DFT results

Experiment gives CuI (F-43m) a band gap of 3.12 eV (γ, zincblende, 0 K, direct). When γ-CuI in F-43m is calculated with HSE06, the calculated smallest direct band-gap energy Eg,dir is 2.67 eV.
When SrZnOSe in P6_3mc, no. 186 is calculated with r²SCAN, the max. k_t² is 1.8 %, the maximum longitudinal piezoelectric strain coefficient d is 5.7 pC/N, the maximum longitudinal piezoelectric stress coefficient is 0.42 C/m², the largest longitudinal piezoelectric voltage constant (g33,max) is 65.3 mV m/N, the dh is 1.6 pC/N and the largest shear piezoelectric strain coefficient in any orientation is 13.0 pC/N.
We ran r²SCAN on intermetallic Ti2V3Ga3 in I4/m, no. 87 and found that its heat of formation is -0.38 eV per atom.
When the zirconium ruthenium hydride ZrRuH in P4/mmm, no. 123 (element: H) is calculated with PET-MAD, harmonic (on a structure that the potential relaxed and DFT didn't), the lowest zone-center optical phonon frequency (MLIP, imaginary shown as negative) is 163 cm-1, the ML-potential frequency of the top Gamma-point phonon excluding the LO shift is 1369 cm-1, the phonon ω_min over cell-doubling q (ML potential, < 0 if imaginary) is 83 cm-1, the most negative phonon frequency (MLIP, 0 if no imaginary modes) is 0 cm-1, the MLIP maximum phonon frequency is 1505 cm-1 and the MLIP-predicted mean phonon wavenumber is 449 cm-1.
When YBiTe in P4/nmm is calculated with PBE, the heat of formation is -1.01 eV per atom.
When Sr(BrO3)2 in Fdd2, no. 43 is calculated with r²SCAN+rVV10, the volume per atom is 15.8 A^3/atom.
We ran r²SCAN on LiCoSeS in P3m1, no. 156 and found that its heat of formation is -0.80 eV per atom.
We ran time-dependent LDA on LiBC in P6_3/mmc, no. 194 and found that its position of the main maximum of −Im(1/ε) in TD-DFT is 23.7 eV.
When Cu2ICl in P-3m1 is calculated with r²SCAN+rVV10, the heat of formation is -0.34 eV per atom.
We ran r²SCAN+rVV10 on 1T-PtTe2 and found that its magnetic moment per atom is 0.00 Bohr magnetons per atom.
We ran r²SCAN+rVV10 on AgInSiTe4 in I-4, no. 82 and found that its calculated Eg is 1.42 eV.
When PbTi(BO3)2 in R-3, no. 148 is calculated with HSE06, the volume per atom is 11.4 A^3/atom.
We ran r²SCAN+rVV10 on the cesium potassium tin fluoride CsKSnF4 in Pnma, no. 62 and found that its magnetic moment per atom is 0.00 Bohr magnetons per atom.
When intermetallic LaZn2Al2 in I4/mmm, no. 139 is calculated with r²SCAN, the phonon-limited resistivity at 300 K along the most conductive direction (r2SCAN) is 11.56 μΩ-cm, the r2SCAN electrical resistivity anisotropy ratio (max/min) is 1.99, the phonon contribution to the resistivity at 77 K (Ziman formula, r2SCAN meta-GGA) is 2.15 μΩ-cm, the temperature coefficient of the phonon-limited resistivity at 300 K in r2SCAN is 0.366 % per K, the τ_Drude(300 K) is 15.3 fs and the r2SCAN plasma frequency is 4.81 eV.
When intermetallic CaCdSn in P-62m, no. 189 is calculated with r²SCAN, the volume per atom is 26.5 A^3/atom.
We ran isotropic Eliashberg theory in r²SCAN on La2Pd2Pb in P4/mbm and found that its superconducting transition temperature from isotropic Eliashberg theory is 0.3 K.
We ran PBEsol on the calcium yttrium niobium oxide Ca2YNbO6 in R3, no. 146 and found that its volume per atom is 13.3 A^3/atom.
We ran r²SCAN on the thorium carbide Th6C in C2/m, no. 12 and found that its magnetic moment per atom is 0.00 Bohr magnetons per atom.
When the titanium zinc boride Ti3ZnB4 in Pmmm, no. 47 is calculated with r²SCAN, the volumetric mass density is 5.17 g cm⁻³, the formation energy ΔEcp relative to the most competing phases is 14 meV atom⁻¹, the cohesive energy Ec is 5.93 eV per atom and the N(EF) is 0.18 per eV per atom.
We ran r²SCAN on Tl3FeI2F4 in P4/mmm, no. 123 (remark: or more) and found that its me* is 50.00 m₀.
We ran r²SCAN on intermetallic Ti4Mo3Zn in Im-3m, no. 229 and found that its volume per atom is 15.5 A^3/atom.
When LiSrSnSi in Cmcm is calculated with r²SCAN, the volume per atom is 23.7 A^3/atom.
When the rubidium thallium chromium oxide RbTl2Cr3O12 in C2/m, no. 12 is calculated with DD-r²SCANH with spin-orbit coupling, the calculated Eg is 3.95 eV.
When MgS in Cmmm is calculated with r²SCAN+rVV10, the magnetic moment per atom is 0.00 Bohr magnetons per atom.
We ran r²SCAN on LiRhSe2 in R-3m and found that its heat of formation is -0.81 eV per atom.
When AgSbS2 in Cmc2_1, no. 36 is calculated with r²SCAN, the ion-clamped dielectric constant (r²SCAN) is 10.40.
When Lu2BiI2 in P-3m1 is calculated with the learned potential PET-MAD, at its own relaxed structure and not DFT's, the volume after relaxation with a machine learning potential is 34.63 A^3/atom, the formation energy ΔEf with structures relaxed and evaluated by a machine-learned interatomic potential is -1.141 eV per atom and the machine-learned force field energy above the hull of competing phases at MLFF-optimised geometries is 45 meV atom⁻¹.
We ran r²SCAN on intermetallic KAu4In6 in P-6m2, no. 187 and found that its Fermi speed is 9.10 10⁵ m/s.
When Ba2PCl in R-3m is calculated with DD-r²SCANH with spin-orbit coupling, the calculated Eg is 2.33 eV.
When intermetallic Ca3Rh4Sn4 in I-43m, no. 217 is calculated with PBEsol with the coupling to phonons, the γ is 14.36 mJ/(mol K²).
When intermetallic HfAu4 in P2_1/m, no. 11 is calculated with r²SCAN, the volume per atom is 17.8 A^3/atom.
When the copper iodide CuI7 in P1, no. 1 is calculated with HSE06, the calculated Eg is 1.23 eV.